With SCAN, we obtain for vanadium(IV) oxide(R) a density of states N(E) averaged over approximately E$_F$ ± 0.2 eV of 0.451 states/eV per atom, a spin polarization near the Fermi level of 100 % and a largest single-site spin moment (m$_{max}$) of 1.114 μ_B.
Calculations on tetragonal CrMnAl$_2$ (space group P4/mmm) with HSE06 (remark: doubtful) yield a shear modulus (VRH average) of 64.05 GPa, a Young's modulus (Voigt–Reuss–Hill average) of 125.1 GPa, a C$_{11}$ of 153.3 GPa, a C$_{12}$ of -16.53 GPa, a C$_{13}$ of 15.31 GPa and a C$_{33}$ of 51.21 GPa.
With PBEsol, we obtain for monoclinic FeRh$_2$Pt$_3$ (space group Cm) (at the lattice parameters of FeCo$_2$Pt$_3$) a density of states N(E) averaged over approximately E$_F$ ± 0.2 eV of 1.345 states/eV per atom, a spin polarization near the Fermi level of 2.06 % and a largest single-site spin moment (m$_{max}$) of 2.579 μ_B.
Calculations on monoclinic FeSi (iron monosilicide) (space group P2$_1$/c) (-0.8% [100] uniaxial strain) with r²SCAN yield a density of states N(E) averaged over approximately E$_F$ ± 0.2 eV of 0.482 states/eV per atom, a spin polarization near the Fermi level of -79.26 %, a largest single-site spin moment (m$_{max}$) of 1.117 μ_B, an E$_{strained}$ − E$_{unstrained}$ of 0.854 meV per atom and a uniaxial stress σ (positive in tension) of -3.212 GPa.